Computed values

gaseous RhBr2 (name: rhodium dibromide) was studied in ωB97M-V//ωB97X-D3(BJ), where its Rh 4d character of the orbital vacated on vertical ionization equals 93 %, its Br 4p character of the orbital vacated on vertical ionization equals 7 % and its RMS radius of the orbital vacated by vertical ionization equals 1.1 Å. gaseous RhCp(C2Me2) (name: (2-butyne)(cyclopentadienyl)rhodium) was studied in ωB97M-V//ωB97X-D3(BJ), where its Rh 4d character of the orbital vacated on vertical ionization equals 60 %, its C 2p character of the orbital vacated on vertical ionization equals 20 %, its Rh 5s character of the orbital vacated on vertical ionization equals 13 % and its RMS radius of the orbital vacated by vertical ionization equals 1.5 Å. gaseous RhFCl (name: chlorofluororhodium) was studied in ωB97M-V//ωB97X-D3(BJ), where its Rh 4d character of the orbital vacated on vertical ionization equals 100 % and its RMS radius of the orbital vacated by vertical ionization equals 0.9 Å. Within ωB97M-V//ωB97X-D3(BJ), gaseous RhH(PF3)2 (name: hydridobis(trifluorophosphine)rhodium) is found to have a Rh 4d character of the orbital vacated on vertical ionization of 79 %, a Rh 5s character of the orbital vacated on vertical ionization of 9 %, a P 3p character of the orbital vacated on vertical ionization of 5 % and an RMS radius of the orbital vacated by vertical ionization of 1.3 Å. gaseous RhCl (name: rhodium monochloride) was studied in ωB97M-V//ωB97X-D3(BJ), where its Rh 4d character of the orbital vacated on vertical ionization equals 50 %, its Cl 3p character of the orbital vacated on vertical ionization equals 49 % and its RMS radius of the orbital vacated by vertical ionization equals 1.6 Å. gaseous RhH(CO)4 (name: tetracarbonylhydridorhodium) was studied in ωB97M-V//ωB97X-D3(BJ), where its Rh 4d character of the orbital vacated on vertical ionization equals 56 %, its C 2p character of the orbital vacated on vertical ionization equals 16 %, its C 2s character of the orbital vacated on vertical ionization equals 12 %, its O 2p character of the orbital vacated on vertical ionization equals 12 %, its vacated-MO fraction outside the free atoms' occupied AO shells (vertical ionization) equals 4 % and its RMS radius of the orbital vacated by vertical ionization equals 1.6 Å. gaseous Rh(CO)2 (name: dicarbonylrhodium) was studied in ωB97M-V//ωB97X-D3(BJ) (remark: spin-contaminated), where its Rh 4d character of the orbital vacated on vertical ionization equals 57 %, its C 2s character of the orbital vacated on vertical ionization equals 16 %, its C 2p character of the orbital vacated on vertical ionization equals 14 %, its O 2p character of the orbital vacated on vertical ionization equals 6 %, its vacated-MO fraction outside the free atoms' occupied AO shells (vertical ionization) equals 6 % and its RMS radius of the orbital vacated by vertical ionization equals 1.6 Å. gaseous Rh(O2CH)2 (name: bis(formato)rhodium) was studied in ωB97M-V//ωB97X-D3(BJ), where its Rh 4d character of the orbital vacated on vertical ionization equals 84 %, its O 2p character of the orbital vacated on vertical ionization equals 15 % and its RMS radius of the orbital vacated by vertical ionization equals 1.2 Å.